Ag2Al2SeS3 (C2/m) by PBEsol → mean Ag-site bond distance (CN = 5) 3.028 Å